Calculated properties

* Sc2HfAs3 [I4/mmm]: LAK (remark: doubtful: it includes the strain energy of another functional's geometry) E_f -1.26 eV per atom